Calculated properties

* NZP-type Hf₂KO₁₂P₃: r2SCAN minimum coincidence cell area A_min on 4H-SiC(0001) for a misfit of at most 2% 205 Å²
* NiSi on AlP(110): r2SCAN interface energy 1.41 J/m²
* GaN with an a-Al₂Zn₂O₅ overlayer: r²SCAN with hybrid band edges (remark: a learned potential made the glass; this method failed a lab check: barrier for electrons) conduction band offset (barrier for electrons) 0.974 eV
* rhombohedral ScBO₃ (10-11)/monoclinic ScNbO₄ (010) interface: r²SCAN+rVV10 with HSE06 band edges VBM of ScBO₃ relative to ScNbO₄ -0.0130 eV, CBM of ScBO₃ relative to ScNbO₄ 1.17 eV
* AuSb on an a-ZrO₂ substrate: r2SCAN (remark: a learned potential made the glass) workfunction of the detached gate metal 4.60 eV, unrelaxed work of adhesion 0.299 J/m²
* cubic Li (110)/trigonal ThCu₂P₂ (0001) interface: r²SCAN+rVV10 (remark: this method failed a lab check: work of separation) work of interfacial separation 1.72 J/m²
* tetragonal Mg₂NF (001)/tetragonal LaOF (001) interface: r²SCAN+rVV10 with HSE06 band edges VBM of Mg₂NF relative to LaOF 2.13 eV, CBM of Mg₂NF relative to LaOF -0.588 eV
* cubic AlAs (100)/tetragonal Rb₂HgO₂ (001) interface: r²SCAN+rVV10 with HSE06 band edges VBM of AlAs relative to Rb₂HgO₂ 2.94 eV, CBM of AlAs relative to Rb₂HgO₂ 1.52 eV
* rhombohedral SrNiF₆ (11-20)/rhombohedral NaYS₂ (0001) interface: r²SCAN+rVV10 work of interfacial separation 0.854 J/m², shortest nearest-neighbor distance across the interface 2.18 angstrom, interfacial dipole shift 3.91 eV
* cubic CsF (100)/tetragonal Ba₂CaWO₆ (110) interface: r²SCAN+rVV10 work of interfacial separation 1.35 J/m², shortest nearest-neighbor distance across the interface 2.15 angstrom, interfacial dipole shift -1.32 eV
* tetragonal Mo₃B₂ (100)/orthorhombic ThS₂ (001) interface, fit 2: r²SCAN+rVV10 shortest nearest-neighbor distance across the interface 2.38 angstrom, interfacial dipole shift 0.853 eV
* ZrNCl on phosphorene: r²SCAN+rVV10 with HSE06 band edges CBM of ZrNCl relative to phosphorene -0.699 eV
* GaSb/AlSb interface, coherently strained to (001)-oriented GaAs₀.₃₁₂₅Sb₀.₆₈₇₅: HSE06+SOC CBM of AlSb relative to GaSb 0.0596 eV, VBM of GaSb relative to AlSb 0.458 eV, calculated energy gap of GaSb 0.701 eV, calculated energy gap of AlSb 1.22 eV; vs experimental value: the interface of GaSb with AlSb: conduction band offset = 0.487 eV (AlSb's edge is the higher, 300 K), valence band offset = 0.4 eV (GaSb's edge is the higher, 300 K)
* tetragonal SnO₂ (100) with a cubic Au (111) overlayer, fit 3: r²SCAN+rVV10 with HSE06 band edges (remark: this method failed a lab check: a barrier's change between two metals on one substrate) Schottky barrier Φn -0.200 eV, Schottky barrier Φp 3.05 eV; vs experimental value: Au on SnO2: Schottky barrier for electrons = 0.98 eV (298 K, photoresponse)
* cubic ZnS (110) with a cubic Cu (111) overlayer, fit 3: r²SCAN+rVV10 with HSE06 band edges (remark: this method failed a lab check: a barrier's change between two metals on one substrate) Schottky barrier Φn 1.38 eV, Schottky barrier Φp 2.02 eV; vs experimental value: Cu on ZnS: Schottky barrier for electrons = 1.75 eV (300 K, n-type; average where reported values spread)
* Al₂HoPd₅ in No. 139: r2SCAN modulus of rigidity 66 GPa, Young's modulus E 174 GPa
* YₓBi₁₋ₓScO₃ (x = 0.5)/NaTaₓNb₁₋ₓO₃ (x = 0.25) interface, coherently strained to (001)-oriented SrTiO₃: a dielectric-dependent hybrid+SOC VBM of Y₀.₅Bi₀.₅ScO₃ relative to NaTa₀.₂₅Nb₀.₇₅O₃ 1.25 eV, calculated energy gap of Y₀.₅Bi₀.₅ScO₃ 4.16 eV, calculated energy gap of NaTa₀.₂₅Nb₀.₇₅O₃ 3.61 eV
* hexagonal WSe₂ (0001)/cubic GaSb (110) interface, fit 3: r²SCAN+rVV10 work of interfacial separation 0.224 J/m², shortest nearest-neighbor distance across the interface 3.50 angstrom, interfacial dipole shift 0.0498 eV
* GaSe (0001) [P6₃/mmc]/tetragonal ZnCN₂ (110) interface: r²SCAN+rVV10 work of interfacial separation 0.269 J/m², shortest nearest-neighbor distance across the interface 3.14 angstrom, interfacial dipole shift -0.318 eV
* cubic TiN (100)/rhombohedral RbLuS₂ (10-14) interface: r²SCAN+rVV10 shortest nearest-neighbor distance across the interface 2.42 angstrom, interfacial dipole shift 0.340 eV
* cubic La₂Hf₂O₇ (110)/cubic FeSi (110) interface: r²SCAN+rVV10 work of interfacial separation 1.08 J/m², shortest nearest-neighbor distance across the interface 1.70 angstrom, interfacial dipole shift -2.22 eV
* rhombohedral KLaO₂ (10-14)/hexagonal InN (10-10) interface, fit 4: r²SCAN+rVV10 work of interfacial separation 1.14 J/m², shortest nearest-neighbor distance across the interface 2.14 angstrom, interfacial dipole shift -2.25 eV
* Sc₃Si₅ on Ge (001): r²SCAN with HSE06 band edges Schottky barrier Φn 0.210 eV, Schottky barrier Φp 0.442 eV
* ML WSSe (Se side down) on a Zn (10-10) electrode: r²SCAN+rVV10 with HSE06 band edges (remark: this method failed a lab check: a barrier's change between two contacts, against spectra) Schottky barrier Φn 1.02 eV, Schottky barrier Φp 0.914 eV